Calculated properties

formula & space group & method & distance to the next valence band of its spin [eV] \\
\hline
NbSr₅N₄F₂ & Amm2 & r2SCAN & 1.71 \\
Fe₂Co₂Li₃O₈ & P-1 & r2SCAN+U & 0.01 \\